Compound	Symmetry	Method	Result
Ba2Zn4Si3GeO14	Pm, monoclinic	r²SCAN	average distance from Si to its 4 nearest neighbors 1.635 Å; average distance from Ge to its 4 nearest neighbors 1.758 Å
Si3GeC4	Cm	HSE06	average distance from Si to its 4 nearest neighbors 1.892 Å; average distance from Ge to its 4 nearest neighbors 1.950 Å
SnSi3Se8	C2	HSE06	average distance from Si to its 4 nearest neighbors 2.285 Å
Si3GeS4	Cm	r²SCAN+D3(BJ)	average distance from Si to its 4 nearest neighbors 2.264 Å; average distance from Ge to its 4 nearest neighbors 2.325 Å